- TaWZn4 (space group F-43m): r2SCAN Zn–Zn nearest-neighbor distance 2.45 Å, shortest Ta–Zn distance 2.88 Å, shortest W–Zn distance 2.88 Å